Calculated properties

| Crystal | Space group | System | Functional | Remark | Result |
|---|---|---|---|---|---|
| wurtzite ZnO | P63mc | In on Zn's site next to a vacancy of Zn, charge 0, spin 1/2, about C1 symmetry, nucleus: Zn with 4 O at 1.92 to 2.01 Å, 2.01 Å from the atom with the most spin | r²SCAN on HSE06 geometries | the isotropic part lacks core polarization | isotropic hyperfine coupling constant of ⁶⁷Zn -17.7 MHz; b(⁶⁷Zn) (hyperfine convention A∥ = a + 2b) 2.77 MHz |
| β-Si3N4(0001) with 6.0 NH2 and 6.0 NH per nm² | - | etch step (*N)2(*NH)Si(SH) + HF(g) → (*N)2SiF(SH) + *NH2 (HF breaking the Si-N back bond (to *NH)), 1.50 nm² cell | HSE06-D3(BJ)//r²SCAN+rVV10 | not checked against measurements; other bonds change too | net energy change from non-interacting reactants to product at the preferred site among those tested 1.34 eV |
| In2O3 in the amorphous phase | - | O atom (neighbours In at 2.04 Å (which has 6 O), In at 2.05 Å (5 O), In at 2.09 Å (5 O); 2.89 Å from the defect) at an O vacancy holding one H (charge +1; as H on metal; the missing O was bonded to 4 In; nearest metals In at 1.8 Å, In at 2.6 Å, In at 2.6 Å, In at 3.6 Å and In at 3.6 Å) | DFT-r2SCAN | not checked against measurements; a learned potential made the glass; includes a lasting rearrangement of the glass; without the cell's charged background, about 0.2 eV higher per unit of positive charge; with the core hole its sign may differ | initial-state O 1s binding energy relative to the average for oxygen in the defect-free film -0.47 eV; initial-state O 1s core-level binding energy shift relative to the same atom in the defect-free structure -0.99 eV |
| amorphous In-Ga-Zn oxide (In:Ga:Zn = 5:1:6) | - | In atom (bonded to 5 O; to 6 O without the defect; 3.45 Å from the defect) at an O vacancy (charge 0; the missing O was bonded to 1 In, 1 Ga and 1 Zn; nearest metals Zn at 1.5 Å, Ga at 1.7 Å, In at 2.7 Å, Zn at 3.2 Å and Zn at 3.4 Å) | DFT-r2SCAN | not checked against measurements; a learned potential made the glass; it may ionize in a larger cell; with the core hole its sign may differ | initial-state In 1s binding energy relative to the average for indium in the defect-free film -0.15 eV; initial-state In 1s core-level binding energy shift relative to the same atom in the defect-free structure -0.17 eV |
| diamond (carbon) | - | substitutional Mg atom, charge +1, spin 3/2, about Td symmetry, nucleus: C with 3 C at 1.49 Å and 1 Mg at 1.87 Å, with the most spin, mean of 4 alike | r²SCAN on HSE06 geometries | - | spin density integrated over the atom's Voronoi cell 0.432 electrons |
| wurtzite AlN with 8.33% Ca and 8.33% Ge on the cation sublattice | - | σ = 0, monodomain, single SQS configuration, Al40Ca4Ge4N48 | DFT (LDA) | the same calculation in r2SCAN+rVV10 missed its lab check | piezoelectric strain coefficient d33 7.0 pm/V; piezoelectric strain coefficient d31 -2.9 pm/V; piezoelectric strain coefficient d15 -4.3 pm/V; clamped-film piezoelectric coefficient d33,f along c 4.91 pm/V |
| gaseous SiH3(OtBu)⁺ | - | doublet, cation of: (tert-butoxy)silane | ωB97X-D3(BJ) | - | r(Si-H) (center to ligand) 1.476 Å; interatomic distance d(Si-O) 1.747 Å; H-Si-H bond angle (min.) 113 °; max. bond angle H-Si-H 115 °; smallest H–Si–O bond angle 103 °; largest ∠H–Si–O 105 ° |
| silicon | Fd-3m, #227 | ordered alloy with B on 1 of 32 Si sites, neutral Si31B supercell, space group I-43m | DFT-PBEsol | - | mean lattice parameter ⟨a⟩ (host-cell basis) 5.382 Å |